First-principles data

| compound | case | method | remark | Arrhenius E_des for intact molecular desorption at 250 °C [eV] | lg(A/s⁻¹) for desorption of the undissociated molecule, T = 250 °C | log10 of the molecular desorption rate constant in s⁻¹ at 150 °C | log10 of the molecular desorption rate constant in s⁻¹ at 250 °C | log10 of the molecular desorption rate constant in s⁻¹ at 350 °C |
|---|---|---|---|---|---|---|---|---|
| bare Cu(111) | RuO4 adsorbed on a full inhibitor layer of 3-hexyne (bound by hexyne → C6H9* + ½ H2; 2.7 per nm²), 1.48 nm² cell | transition-state theory on r2SCAN+rVV10 | not checked against measurements; the inhibitors move aside, over an unknown barrier; with estimated vibrations | 3.47 | 17.0 | -24.3 | -16.4 | -11.0 |